Simulation summary

With r2SCAN meta-GGA, we obtain for an O atom (bonded to 2 In, 1 Ga and 1 Zn at 1.89 to 2.31 Å) in reduced-density amorphous InGaZnO₄ (ρ = 5.24 g cm⁻³) (sample 7, generated by quenching, no defect introduced) (remark: such values missed their lab check; a learned potential made the glass; the sign means little, as η is near 1) a C_Q (e²qQ/h) of ¹⁷O of -2.03 MHz and an electric field gradient asymmetry parameter of 0.97.